First-principles data

ZnHg2Se3 in Cc; HSE06; calculated Eg 0.57 eV